DFT results

FeH(CO) + CO dissociation channel of the isolated FeH(CO)2 molecule; B2GP-PLYP-D3(BJ)//ωB97X-D3(BJ) (remark: not checked against measurements; a ground state's spin is unsure; spin-contaminated); BDE at 0 K: 0.36 eV
IrCl3(NH2) → IrCl2(NH2) + Cl (gas phase); ωB97M-V//ωB97X-D3(BJ) (remark: not checked against measurements); BDE at 0 K: 2.34 eV